{"compound": "HfO2", "space_group": "Pca21", "system": "C on O's site next to a vacancy of O, charge +3, spin 1/2, on the O site with 3 Hf at a mean 2.10 Å and the O site with 4 Hf at a mean 2.18 Å, about C1 symmetry, nucleus: Hf with 5 O at 2.05 to 2.13 Å and 1 C at 2.20 Å, 2.2 Å from the atom with the most spin", "method": "HSE06", "remark": "the electron may be partly the host's own; the isotropic part lacks core polarization", "isotropic component of the ¹⁷⁷Hf hyperfine tensor [MHz]": 53.4, "axial part (A∥ − A_iso)/2 of the ¹⁷⁷Hf hyperfine tensor [MHz]": 6.96}